We ran vdW-DF3-opt2 on Re$_\text{Ti}$ in Co$_7$Ti$_4$Ge$_6$ (Im$\bar{3}$m) (1 in 8) and found that its substitutional energy is 2.9 eV.